Within RPBE, bismuth at the sigma-3 (110) CSL twist boundary of body-centred cubic Mo (one solute atom per 0.84 nm²) (remark: only its sign in r2SCAN was checked against measurements) is found to have a change in Griffith work of interfacial separation per solute atom (Rice-Wang, negative if embrittling), solute kept at the site where cleavage finds it of -3.45 eV.